1. α-cristobalite SiO2(101) with 4.9 single silanols per nm², band of the antisymmetric C-H stretch of CH3 bonded to N (the lower in wavenumber of 2 such; 7 modes per cell) at the reacting site after the step O-H* + Mo(NMe2)4 → O-Mo(NMe2)3* + HNMe2, 1.6 nm² cell: r2SCAN+rVV10 (remark: the product may have lower forms) mean bond length ⟨r⟩ of the stretching bonds 1.099 Å, Cartesian interatomic force constant along the bond 28.3 eV/Å²